Simulation summary

crystal; symmetry; case; functional; result
SnSi11; P-4m2; (001) plane strained biaxially by +3%, remaining dimensions unchanged; PET-OMat-S (machine-learned potential); lowest optical-branch frequency at the BZ center (negative for an imaginary mode) 70.08 cm⁻¹
CdHgZnS3; P3m1; -; DFT (PBE); lowest optical-branch frequency at the BZ center (negative for an imaginary mode) 27.61 cm⁻¹
WMoO6; Pmm2; -; PET-OMat-S (machine-learned potential); lowest optical-branch frequency at the BZ center (negative for an imaginary mode) -278.1 cm⁻¹
TaNi2; I4/mmm; +1.5% biaxial strain in the (100) plane; MACE-MPA-0 (machine-learned potential); lowest optical-branch frequency at the BZ center (negative for an imaginary mode) 137.6 cm⁻¹
CuSe; P4/nmm; +0.8% biaxial strain in the (001) plane; DFT-LDA; lowest optical-branch frequency at the BZ center (negative for an imaginary mode) 103.6 cm⁻¹
Pb2ZnS2Se; I-4m2; -; PET-OMAD-S (machine-learned potential); lowest optical-branch frequency at the BZ center (negative for an imaginary mode) -38.10 cm⁻¹
gamma-ZrH; -; -; DFT (PBEsol); lowest optical-branch frequency at the BZ center (negative for an imaginary mode) 143.8 cm⁻¹
ordered Si0.5Ge0.5; R-3m; under biaxial strain of -1% in the (11-20) plane; GFN1-xTB (tight binding); lowest optical-branch frequency at the BZ center (negative for an imaginary mode) 62.27 cm⁻¹
KBrF6; R-3; -; SevenNet-l3i5 (machine-learned potential); lowest optical-branch frequency at the BZ center (negative for an imaginary mode) 14.18 cm⁻¹
GaSc2InN4; I4/mmm; -; DFT (PBEsol); lowest optical-branch frequency at the BZ center (negative for an imaginary mode) -39.02 cm⁻¹
cubic BaSnO3; Pm-3m; under biaxial strain of -2.4% in the (110) plane; PET-OMAD-S (machine-learned potential); lowest optical-branch frequency at the BZ center (negative for an imaginary mode) 112.8 cm⁻¹
LuSi2; P6/mmm; +1.5% biaxial strain in the (0001) plane; MACE-MPA-0 (machine-learned potential); lowest optical-branch frequency at the BZ center (negative for an imaginary mode) 146.9 cm⁻¹
ThCN; C2/m; -; r2SCAN meta-GGA; "lowest optical-branch frequency at the BZ center (negative for an imaginary mode) 92.83 cm⁻¹; average high-frequency dielectric constant 6.550; long-wavelength refractive index n∞ averaged over polarisation directions 2.559"
γ-CuCl; -; under biaxial strain of -1.5% in the (110) plane; GFN1-xTB (tight binding); lowest optical-branch frequency at the BZ center (negative for an imaginary mode) 218.8 cm⁻¹
β-Y2Si2O7; C2/m; +1% uniaxial strain along [010]; DFT (PBE); lowest optical-branch frequency at the BZ center (negative for an imaginary mode) 109.1 cm⁻¹
Cd2SeTe; P-4m2; -1.6% biaxial strain in the (001) plane; bond-order (force field); lowest optical-branch frequency at the BZ center (negative for an imaginary mode) 78.51 cm⁻¹
AgSbS2; R3m; -; r2SCAN meta-GGA; lowest optical-branch frequency at the BZ center (negative for an imaginary mode) 15.07 cm⁻¹
PtSb2; Pa-3; at the lattice parameters of PtBi2; DFT (PBE); lowest optical-branch frequency at the BZ center (negative for an imaginary mode) 62.99 cm⁻¹
MoRu; P-6m2; under biaxial strain of -1.2% in the (0001) plane; DFT (PBEsol); lowest optical-branch frequency at the BZ center (negative for an imaginary mode) 142.7 cm⁻¹
LaB2; P6/mmm; under biaxial strain of +1.5% in the (11-20) plane; DFT (PBEsol); lowest optical-branch frequency at the BZ center (negative for an imaginary mode) 276.2 cm⁻¹
CdZnSeTe; R3m; (10-10) plane strained biaxially by -3.6%, remaining dimensions unchanged; DFT (PBE); lowest optical-branch frequency at the BZ center (negative for an imaginary mode) 31.79 cm⁻¹
Ti3AlN; Pm-3m; +3% uniaxial strain along [110]; MACE-MPA-0+D3(BJ) (machine-learned potential); lowest optical-branch frequency at the BZ center (negative for an imaginary mode) 175.4 cm⁻¹
Ag2MnN2; P-3m1; -; SevenNet-l3i5 (machine-learned potential); lowest optical-branch frequency at the BZ center (negative for an imaginary mode) -70.85 cm⁻¹
TiIrO4; Cmmm; -; MACE-MPA-0 (machine-learned potential); lowest optical-branch frequency at the BZ center (negative for an imaginary mode) -174.3 cm⁻¹
AgCuAl4; P4/mmm; -; MACE-MPA-0 (machine-learned potential); lowest optical-branch frequency at the BZ center (negative for an imaginary mode) 74.18 cm⁻¹
NiCuAl2; Imm2; -; PET-OMat-S (machine-learned potential); lowest optical-branch frequency at the BZ center (negative for an imaginary mode) 135.8 cm⁻¹
CdZn5Te6; C222; -; MACE-MPA-0 (machine-learned potential); lowest optical-branch frequency at the BZ center (negative for an imaginary mode) 28.43 cm⁻¹
Ti3W3C5; Cm; -; PET-OMat-S (machine-learned potential); lowest optical-branch frequency at the BZ center (negative for an imaginary mode) 107.7 cm⁻¹
KFeTi2O6; P4/mmm; -; PET-OMat-S (machine-learned potential); lowest optical-branch frequency at the BZ center (negative for an imaginary mode) -181.1 cm⁻¹
Ba3CdP2O; P4/mmm; -; SevenNet-l3i5 (machine-learned potential); lowest optical-branch frequency at the BZ center (negative for an imaginary mode) -113.0 cm⁻¹
half-Heusler ZrNiSn; -; under biaxial strain of -2% in the (001) plane; DFT-LDA; lowest optical-branch frequency at the BZ center (negative for an imaginary mode) 196.6 cm⁻¹
GeSi2; C2/m; uniaxial [100] strain of +2.4%; MACE-MPA-0 (machine-learned potential); lowest optical-branch frequency at the BZ center (negative for an imaginary mode) 110.7 cm⁻¹